Calculated properties

Ir (iridium) (space group Fm-3m), freestanding (100) thin film (t = 1.16 nm), 6 atomic layers, with 6.7 Cl atoms/nm² adsorbed in an ordered layer on the top face, 300 K, current along [011]
functional: r2SCAN
remark: not checked against measurements
ballistic conductance per unit width G/W: 17.1 G₀/nm
ballistic conductance normalised to cross-sectional area: 1.15 ×10¹⁵ S/m²
ballistic conductance per area normalized to the bulk value: 0.571
σ/σ_bulk in the constant relaxation time approximation with τ = τ_bulk: 0.396
ballistic conductance normalised by that of the bare film for the same transport direction: 0.676

NiAl (nickel monoaluminide) (space group Pm-3m), freestanding (100) thin film (t = 3 nm), 21 atomic layers, both faces Al-terminated, 300 K, current along [011]
functional: r2SCAN
remark: not checked against measurements
ballistic electrical conductance per unit width with a rigid -0.2 eV shift of the Fermi level: 39.9 G₀/nm
ballistic electrical conductance per unit width with a rigid -0.1 eV shift of the Fermi level: 39.3 G₀/nm
ballistic electrical conductance per unit width with a rigid +0.1 eV shift of the Fermi level: 39.1 G₀/nm
ballistic electrical conductance per unit width with a rigid +0.2 eV shift of the Fermi level: 39.3 G₀/nm

PtAl (space group P2₁3), freestanding (110) thin film (t = 1.72 nm), 30 atomic layers, both faces Al-terminated and cut 0.65 Å above the next Al/Pt layer, 300 K, current along [1-10]
functional: r2SCAN
remark: not checked against measurements
ballistic conductance per unit width G/W: 8.19 G₀/nm
ballistic conductance normalised to cross-sectional area: 0.368 ×10¹⁵ S/m²
ballistic conductance per area normalized to the bulk value: 1.88
σ/σ_bulk in the constant relaxation time approximation with τ = τ_bulk: 1.42

WSi₂ (tungsten disilicide) (space group I4/mmm), freestanding (001) thin film (t = 0.78 nm), 6 atomic layers, both faces Si-terminated and cut 1.29 Å above the next W layer, 300 K, current along [010]
functional: r2SCAN
remark: not checked against measurements
ballistic electrical conductance per unit width with a rigid -0.2 eV shift of the Fermi level: 7.23 G₀/nm
ballistic electrical conductance per unit width with a rigid -0.1 eV shift of the Fermi level: 5.27 G₀/nm
ballistic electrical conductance per unit width with a rigid +0.1 eV shift of the Fermi level: 5.36 G₀/nm
ballistic electrical conductance per unit width with a rigid +0.2 eV shift of the Fermi level: 6.84 G₀/nm

Mo (molybdenum) (space group Im-3m), freestanding (111) thin film (t = 1.82 nm), 20 atomic layers, 300 K, current along [10-1]
functional: PBEsol + non-self-consistent spin-orbit coupling on rescaled r2SCAN geometries
remark: not checked against measurements
ballistic conductance per unit width G/W: 9.27 G₀/nm
ballistic conductance normalised to cross-sectional area: 0.398 ×10¹⁵ S/m²
ballistic conductance per area normalized to the bulk value: 0.325
σ/σ_bulk in the constant relaxation time approximation with τ = τ_bulk: 0.132

WC (tungsten carbide) (space group P-6m2), freestanding (0001) thin film (t = 0.43 nm), 3 atomic layers, both faces W-terminated, 300 K, current along [11-20]
functional: RPBE on rescaled r2SCAN geometries
remark: not checked against measurements; very sensitive to the Fermi level
ballistic conductance per unit width G/W: 2.96 G₀/nm
ballistic conductance normalised to cross-sectional area: 0.535 ×10¹⁵ S/m²
ballistic conductance per area normalized to the bulk value: 1.95
σ/σ_bulk in the constant relaxation time approximation with τ = τ_bulk: 2.24

CoAl (space group Pm-3m), free-standing 0.73 nm thick (111) film, 9 atomic layers, both faces Al-terminated, 300 K, current along [1-21]
functional: RPBE on rescaled PBEsol geometries
remark: not checked against measurements
ballistic conductance per unit width G/W: 6.20 G₀/nm
ballistic conductance normalised to cross-sectional area: 0.644 ×10¹⁵ S/m²
ballistic conductance per area normalized to the bulk value: 1.50
σ/σ_bulk in the constant relaxation time approximation with τ = τ_bulk: 1.31

CuAl2 (space group I4/mcm), free-standing 1.12 nm thick (101) film, 18 atomic layers, both faces Al-terminated and cut 0.34 Å above the next Cu layer, 300 K, current along [1-1-1]
functional: PBEsol on rescaled r2SCAN geometries
remark: not checked against measurements; partly reconstructed from the ideal cut
ballistic electrical conductance per unit width with a rigid -0.2 eV shift of the Fermi level: 8.92 G₀/nm
ballistic electrical conductance per unit width with a rigid -0.1 eV shift of the Fermi level: 8.32 G₀/nm
ballistic electrical conductance per unit width with a rigid +0.1 eV shift of the Fermi level: 8.78 G₀/nm
ballistic electrical conductance per unit width with a rigid +0.2 eV shift of the Fermi level: 9.07 G₀/nm

Al (space group Fm-3m), free-standing 0.69 nm thick (111) film, 3 atomic layers, 300 K, current along [1-21]
functional: r2SCAN
remark: not checked against measurements
ballistic conductance per unit width G/W: 10.9 G₀/nm
ballistic conductance normalised to cross-sectional area: 1.23 ×10¹⁵ S/m²
ballistic conductance per area normalized to the bulk value: 0.862
σ/σ_bulk in the constant relaxation time approximation with τ = τ_bulk: 0.721

TiSi₂ (titanium disilicide) (space group Fddd), freestanding (001) thin film (t = 1.07 nm), with a the shortest axis and c the longest, 5 atomic layers, with 5.1 H atoms/nm² adsorbed in an ordered layer on the top face, 300 K, current along [100]
functional: RPBE on rescaled r2SCAN geometries
remark: not checked against measurements
ballistic conductance per unit width G/W: 5.80 G₀/nm
ballistic conductance normalised to cross-sectional area: 0.417 ×10¹⁵ S/m²
ballistic conductance per area normalized to the bulk value: 0.631
σ/σ_bulk in the constant relaxation time approximation with τ = τ_bulk: 0.399

RuAl (ruthenium aluminide) (space group Pm-3m), freestanding (111) thin film (t = 0.43 nm), 5 atomic layers, both faces Al-terminated, 300 K, current along [10-1]
functional: r2SCAN
remark: not checked against measurements; magnetic here, unlike the bulk, perhaps spuriously; functionals differ widely on its moments
ballistic conductance per unit width G/W: 5.47 G₀/nm
ballistic conductance normalised to cross-sectional area: 0.984 ×10¹⁵ S/m²
ballistic conductance per area normalized to the bulk value: 0.723
σ/σ_bulk in the constant relaxation time approximation with τ = τ_bulk: 0.462
percentage of ballistic conductance carried by majority-spin electrons: 54 %

Mo₃Al (space group Pm-3n), freestanding (111) thin film (t = 0.75 nm), 11 atomic layers, both faces Al-terminated, 300 K, current along [1-21]
functional: RPBE on rescaled r2SCAN geometries
remark: not checked against measurements
ballistic electrical conductance per unit width with a rigid -0.2 eV shift of the Fermi level: 2.74 G₀/nm
ballistic electrical conductance per unit width with a rigid -0.1 eV shift of the Fermi level: 2.29 G₀/nm
ballistic electrical conductance per unit width with a rigid +0.1 eV shift of the Fermi level: 3.05 G₀/nm
ballistic electrical conductance per unit width with a rigid +0.2 eV shift of the Fermi level: 2.75 G₀/nm

MoP (molybdenum phosphide) (space group P-6m2), freestanding (10-10) thin film (t = 0.84 nm), 6 atomic layers, unlike faces with the top one P-terminated, with 9.7 Cl atoms/nm² adsorbed in an ordered layer on the top face, 300 K, current along [0001]
functional: PBEsol on rescaled r2SCAN geometries
remark: not checked against measurements; the adsorbed atoms are so close that they probably repel and overlap
ballistic conductance per unit width G/W: 8.07 G₀/nm
ballistic conductance normalised to cross-sectional area: 0.749 ×10¹⁵ S/m²
ballistic conductance per area normalized to the bulk value: 0.988
σ/σ_bulk in the constant relaxation time approximation with τ = τ_bulk: 0.537
ballistic conductance normalised by that of the bare film for the same transport direction: 0.931

Ag (elemental silver) (space group Fm-3m), freestanding (110) thin film (t = 3.05 nm), 21 atomic layers, 300 K, current along [1-10]
functional: RPBE on rescaled r2SCAN geometries
remark: not checked against measurements
ballistic electrical conductance per unit width with a rigid -0.2 eV shift of the Fermi level: 33.5 G₀/nm
ballistic electrical conductance per unit width with a rigid -0.1 eV shift of the Fermi level: 34.3 G₀/nm
ballistic electrical conductance per unit width with a rigid +0.1 eV shift of the Fermi level: 34.4 G₀/nm
ballistic electrical conductance per unit width with a rigid +0.2 eV shift of the Fermi level: 34.8 G₀/nm

NbAs (niobium arsenide) (space group I4₁md), freestanding (001) thin film (t = 1.18 nm), 8 atomic layers, unlike faces with the top one Nb-terminated, with 8.3 N atoms/nm² adsorbed in an ordered layer on the top face, 300 K, current along the less conductive in-plane <100> axis
functional: RPBE on rescaled r2SCAN geometries
remark: not checked against measurements
ballistic electrical conductance per unit width with a rigid -0.2 eV shift of the Fermi level: 6.85 G₀/nm
ballistic electrical conductance per unit width with a rigid -0.1 eV shift of the Fermi level: 6.92 G₀/nm
ballistic electrical conductance per unit width with a rigid +0.1 eV shift of the Fermi level: 3.84 G₀/nm
ballistic electrical conductance per unit width with a rigid +0.2 eV shift of the Fermi level: 3.05 G₀/nm

Au (space group Fm-3m), free-standing 0.41 nm thick (100) film, 2 atomic layers, 300 K, current along [001]
functional: PBEsol on rescaled r2SCAN geometries
remark: not checked against measurements
ballistic electrical conductance per unit width with a rigid -0.2 eV shift of the Fermi level: 5.29 G₀/nm
ballistic electrical conductance per unit width with a rigid -0.1 eV shift of the Fermi level: 5.41 G₀/nm
ballistic electrical conductance per unit width with a rigid +0.1 eV shift of the Fermi level: 5.61 G₀/nm
ballistic electrical conductance per unit width with a rigid +0.2 eV shift of the Fermi level: 5.72 G₀/nm